Computed values

BaInPb in P6_3/mmc by r²SCAN → calculated band gap Eg 0.00 eV
AgRh2S4 in Fd-3m by r²SCAN (remark: the crystal is unstable) → reaction energy for loss of solid sulfur 0.04 eV per S atom
CaNbO4 in P-1 by HSEsol → calculated band gap Eg 4.78 eV
ZnIn2SnP4 in I-4 by r²SCAN → compression modulus 71 GPa
(110) A15 Ti3Ir surface by r²SCAN → work function Φ 3.34 eV
(110) Ag3AsSe4 surface in Pmn2_1 by r²SCAN → surface energy γ 0.20 J/m^2
BaCaNI in R-3m by diffusion Monte Carlo on cohesion (with LDA's fixed nodes, against r2SCAN+rVV10) → cohesive energy correction ΔE_coh from diffusion quantum Monte Carlo -0.21 eV atom⁻¹
K2NiH5 in P4/mmm by r²SCAN (remark: the crystal is unstable) → H2 release energy 0.58 eV per molecule
liberite (Li2BeSiO4) by diffusion Monte Carlo on cohesion (with LDA's fixed nodes) → E_coh (DMC) 5.71 eV atom⁻¹
V3MoO6 in R3 by r2SCAN+U → maximum magnetic moment on an individual atom 1.61 μ_B, magnetization 0.00 T, E(lowest non-FM order) − E(FM) -64 meV per magnetic atom
LiCdAs in P4/nmm by HSE06 → calculated band gap Eg 0.63 eV
SrNiH6 in R-3m by r²SCAN → compression modulus 40 GPa
K2ZrO3 in Pnma by r²SCAN → compression modulus 51 GPa
Cr3B4 in Immm, double counting: fixed, bands: r2scan, kelvin: 600 by r2SCAN+DMFT at 600 K with a fixed double counting, paramagnetic → calculated paramagnetic-phase band gap from dynamical mean-field theory 0.0 eV, DMFT mass enhancement 1.31, coefficient of the T-linear electronic heat capacity per formula unit in DMFT 12.0 mJ/(mol K²), largest screened local moment along one axis from paramagnetic DMFT 0.24 μ_B, largest single-axis instantaneous local moment from dynamical mean-field theory 1.87 μ_B [expt.: Cr3B4 (Immm): band gap = 0 eV (metallic, no gap)]
AgAlGeTe4 in I-4 by r²SCAN → compression modulus 30 GPa
NiH6C4O6 in P2_1/c by r2SCAN+rVV10 → rigidity modulus 17 GPa, modulus of elasticity 39 GPa